DFT results

- cubic Sc2O3 (Ia-3), Al on Sc's site, on the Sc site with 6 O neighbours at a mean 2.12 Å, net spin 1 μB at charge +1 and 0 μB at charge 0, in a metastable form at charge 0: HSE06 + one-dimensional multiphonon theory (remark: from an extrapolated curve; near or past the s-wave limit, so it only shows fast capture; such values missed their lab check badly, and real capture can be far faster) direct multiphonon capture cross-section at 450 K (hole capture at charge 0) 2.2e-15 cm²